## HfO2 (polar orthorhombic Pca2₁) doped with La on 6.25% of the cation sublattice and charge-balanced by vacancies on 1.56% of O sites, ε = +2% (biaxial), (111) film, Hf30La2O63 SQS supercell, uniform P reversal along the tetragonal-mediated path
LDA results
remark: not checked against measurements; the tetragonal structure is distorted
polarisation switching barrier: 59.0 meV per formula unit
energy of the switched state referenced to the as-built state, dopants staying on the same sites: 35.1 meV per formula unit
half of the polarisation reversal 2P_s along the c-axis: 45.6 μC/cm2

## ZrO2 (polar orthorhombic, No. 29) doped with Ba and Nb on 6.25% and 12.5% of the cation sites respectively, unstressed, one Zr26Nb4Ba2O64 SQS, +P to −P along the lowest unconstrained path located, 32 f.u. switched
LDA results
remark: not checked against measurements
polarisation switching barrier: 8.8 meV per formula unit

## wurtzite AlN with 8.33% Ga and 8.33% Lu on the cation sublattice, stress-free, single Al40Ga4Lu4N48 special quasirandom structure, collective polarization reversal through the hexagonal-BN-like intermediate
r²SCAN+rVV10 results
remark: not checked against measurements
polarisation switching barrier: 235.4 meV per formula unit
energy of the switched state referenced to the as-built state, dopants staying on the same sites: 2.0 meV per formula unit
half of the polarisation reversal 2P_s along the c-axis: 129.3 μC/cm2

## ZrO2 (polar orthorhombic Pca2₁) doped with Er on 6.25% of the cation sublattice and charge-balanced by vacancies on 1.56% of O sites, (001) thin film, +2% epitaxial strain, one Zr30Er2O63 SQS supercell, lowest unconstrained path found for ferroelectric switching of 32 f.u.
HSE06 on r²SCAN+rVV10 geometries results
remark: not checked against measurements; the path passes a structure below both polar states; its saddle is one of uniform reversal
polarisation switching barrier: 3.5 meV per formula unit

## Pca21-phase HfO2 doped with 12.5% Y and 6.25% Ti (cation-site basis) and containing 3.12% compensating O vacancies (O-site basis), cell relaxed to zero stress, single Hf26Y4Ti2O62 SQS, all units switched together through Pbcm, oxygen penetrating the cation planes
LDA results
remark: not checked against measurements; the polar phase is strongly distorted
polarisation switching barrier: 158.0 meV per formula unit
energy of the switched state referenced to the as-built state, dopants staying on the same sites: 37.4 meV per formula unit
half of the polarisation reversal 2P_s along the c-axis: 71.0 μC/cm2

## w-Al0.75Sc0.25N:(Ca,O) with Ca substituting 4.17% of cations and O substituting 4.17% of anions, stress-free, single Al34Sc12Ca2N46O2 special quasirandom structure, collective polarization reversal through the hexagonal-BN-like intermediate
HSE06 on r²SCAN+rVV10 geometries results
remark: not checked against measurements
polarisation switching barrier: 124.0 meV per formula unit

## polar orthorhombic (Pca21) HfO2 with Ca on 6.25% of the cation sites and compensating vacancies on 3.12% of the O sites, (111) film at +2% biaxial strain, one quasi-random Hf30Ca2O62 cell, lowest unconstrained path found for polarization reversal in 32 formula units
r²SCAN+rVV10 results
remark: not checked against measurements; the path passes a structure below both polar states
polarisation switching barrier: 28.2 meV per formula unit

## HfO2 (polar orthorhombic Pca2₁) doped with Y on 6.25% of the cation sublattice and charge-balanced by vacancies on 1.56% of O sites, (001) film, -1% biaxial strain, Hf30Y2O63 SQS cell, homogeneous polarization switching via Pbcm with O crossing the cation planes
HSE06 on r²SCAN+rVV10 geometries results
remark: not checked against measurements
polarisation switching barrier: 187.3 meV per formula unit

## Ca-substituted wurtzite ZnO (8.33% cation-site substitution), (0001) film with ε_xx = ε_yy = -2% in the film plane, one Zn44Ca4O48 SQS supercell, all dipoles reversed together via the layered hexagonal structure
r²SCAN+rVV10 results
remark: not checked against measurements
polarisation switching barrier: 318.6 meV per formula unit
energy of the switched state referenced to the as-built state, dopants staying on the same sites: 0.2 meV per formula unit
half of the polarisation reversal 2P_s along the c-axis: 90.2 μC/cm2

## wurtzite GaN with 4.17% Be and 4.17% Hf on the cation sublattice, stress-free, single Ga44Be2Hf2N48 special quasirandom structure, collective polarization reversal through the hexagonal-BN-like intermediate
LDA results
remark: not checked against measurements
polarisation switching barrier: 426.7 meV per formula unit
energy of the switched state referenced to the as-built state, dopants staying on the same sites: -1.2 meV per formula unit
half of the polarisation reversal 2P_s along the c-axis: 135.5 μC/cm2

## Hf0.5Zr0.5O2 (polar orthorhombic Pca2₁) doped with Gd on 12.5% of the cation sublattice and charge-balanced by vacancies on 3.12% of O sites, (111) thin film, 0% epitaxial strain, one Hf14Zr14Gd4O62 SQS supercell, lowest unconstrained path found for ferroelectric switching of 32 f.u.
PBEsol results
remark: not checked against measurements
polarisation switching barrier: 56.7 meV per formula unit

## ZrO2 (polar orthorhombic Pca2₁) doped with La on 6.25% of the cation sublattice and charge-balanced by vacancies on 1.56% of O sites, (001) thin film, -1% epitaxial strain, one Zr30La2O63 SQS supercell, lowest unconstrained path found for ferroelectric switching of 32 f.u.
r2SCAN results
remark: not checked against measurements
polarisation switching barrier: 30.5 meV per formula unit

## Hf0.75Zr0.25O2 (polar orthorhombic Pca2₁) doped with Ba on 6.25% of the cation sublattice and charge-balanced by vacancies on 3.12% of O sites, unstressed, one Hf23Zr7Ba2O62 SQS, +P to −P along the lowest unconstrained path located, 32 f.u. switched
r2SCAN results
remark: not checked against measurements
polarisation switching barrier: 27.1 meV per formula unit

## polar orthorhombic (Pca21) Hf0.5Zr0.5O2 with Sc on 12.5% of the cation sites and compensating vacancies on 3.12% of the O sites, (001) film at 0% biaxial strain, one quasi-random Hf14Zr14Sc4O62 cell, uniform polarization reversal through the tetragonal structure
HSE06 on r²SCAN+rVV10 geometries results
remark: not checked against measurements
polarisation switching barrier: 26.3 meV per formula unit

## polar orthorhombic (Pca21) ZrO2 with Sr on 6.25% of the cation sites and W on 6.25% of the cation sites, stress-free, one quasi-random Zr28Sr2W2O64 cell, uniform polarization reversal with oxygen crossing the cation planes, through Pbcm
r2SCAN results
remark: not checked against measurements
polarisation switching barrier: 123.7 meV per formula unit
energy of the switched state referenced to the as-built state, dopants staying on the same sites: 0.9 meV per formula unit
half of the polarisation reversal 2P_s along the c-axis: 70.6 μC/cm2

## polar orthorhombic (Pca21) ZrO2 with Al on 3.12% of the cation sites and Cl on 1.56% of the anion sites, zero stress, single Zr31AlO63Cl SQS, homogeneous polarization switching via the tetragonal phase
PBEsol results
remark: not checked against measurements
polarisation switching barrier: 34.9 meV per formula unit
energy of the switched state referenced to the as-built state, dopants staying on the same sites: 25.7 meV per formula unit
half of the polarisation reversal 2P_s along the c-axis: 46.2 μC/cm2